At the r2SCAN+rVV10 level, MoF6 adsorbed on amorphous Si3N4 functionalized with fluorine at 4.3 atoms/nm² and NH at 4.3 groups/nm² (1.16 nm² supercell) (remark: one patch of a glass that a learned potential made; the slab has a lower form) shows a minimum F(molecule)–Si(surface) distance of 1.85 Å, a minimum Mo(molecule)–N(surface) distance of 2.26 Å, a minimum F(molecule)–H(surface) distance of 1.98 Å, a max. Δd/d0 of the molecule's Mo-F bonds on adsorption of 17 % and an adsorbate net charge from Bader analysis of -0.44 e.